DFT results

We ran r²SCAN with HSE06 band edges on N vacancy in In2(CN2)3 [R-3c] (in equilibrium with the phases into which the crystal would decompose) and found that its defect formation energy E^f for a mid-gap Fermi level is 1.32 eV.

We ran DFT-r2SCAN on the Sr2Pd(1 0 1) surface [Pnma] (top layer Sr, then Sr) and found that its work function φ is 2.54 eV.